| compound | space group | case | theory | mean surface energy γ [J m⁻²] | average tensile surface stress (τ11 + τ22)/2 [N/m] |
|---|---|---|---|---|---|
| (0 0 1) Al8 Hf2 Ni1 surface | #123 | top layer 2 Al, then Ni and, on the other side, top layer HfAl, then 2 Al and HfAl | r2SCAN meta-GGA | 1.61 | 2.6 |
| MnRhAs2 | Pmc21 | (010) surface, ending in As over Rh and, on the other side, ending in As over Mn | r2SCAN meta-GGA | 0.86 | 1.0 |
| (1 0 1) Al8 Cu4 Np1 surface | #139 | top layer Al, then Cu₂Al₂ and, on the other side, top layer Al, then NpCu₂Al₂ | r2SCAN meta-GGA | 1.37 | 1.7 |
| Pt3In7 | Im-3m | (100) surface, ending in 2 In (out of PtIn4) over 2 In and, on the other side, ending in PtIn2 (out of PtIn4) over Pt4In4 | r2SCAN meta-GGA | 1.12 | 0.8 |
| B2 TiRh | Pm-3m | (111) surface, ending in Ti over Rh and, on the other side, ending in Rh over Ti | r2SCAN meta-GGA | 1.98 | 1.7 |
| Ag2Al2Te3S | C2 | (11-1) surface, ending in AlTe over Te and, on the other side, ending in S over AgAlTe | r2SCAN+rVV10 | 0.49 | 0.7 |
| (10-11) Au2 Ga2 Sc1 Zr1 surface | #187 | top layer Au, then Ga and, on the other side, top layer Zr, then Ga | r2SCAN meta-GGA | 1.63 | 0.1 |
| (1 0 1) Mg4 Sr3 Y1 surface | #123 | top layer Mg, then Sr and Mg and, on the other side, top layer Sr, then Mg and Y | r2SCAN meta-GGA | 0.71 | 0.5 |